r2SCAN+U+rVV10 predicts that copper germanate in C2/m has a modulus of rigidity of 32 GPa and an E of 81 GPa. r²SCAN predicts that PdAg$_{2}$S in Cmcm has a modulus of rigidity of 15 GPa and an E of 43 GPa. r²SCAN gives AgPaO3 in R-3c a modulus of rigidity of 45 GPa and an E of 122 GPa. r²SCAN gives CaLuYO4 in Pnma a modulus of rigidity of 72 GPa and an E of 185 GPa. r²SCAN predicts that AgTi3Se6 in P-31m has a modulus of rigidity of 23 GPa and an E of 58 GPa. r²SCAN gives Hf$_{2}$Mn$_{4}$Si$_{5}$ in Ibam a modulus of rigidity of 88 GPa and an E of 214 GPa. r2SCAN+rVV10 gives Bi$_{2}$CdS$_{4}$ in C2/m a modulus of rigidity of 18 GPa and an E of 47 GPa. r²SCAN predicts that MgCu$_{4}$In in F$\bar{4}$3m has a modulus of rigidity of 38 GPa and an E of 102 GPa. r²SCAN gives Sc$_{4}$SiTe$_{4}$ in I4/m a modulus of rigidity of 30 GPa and an E of 73 GPa. r²SCAN gives aluminium arsenate in P$\bar{1}$ a modulus of rigidity of 68 GPa and an E of 172 GPa. r²SCAN predicts that Li$_{2}$Ca$_{9}$PbNi$_{4}$Si$_{8}$O$_{32}$ in P1 has a modulus of rigidity of 49 GPa and an E of 128 GPa. r²SCAN gives PbGaF$_{7}$ in P3$_{1}$21 a modulus of rigidity of 20 GPa and an E of 48 GPa.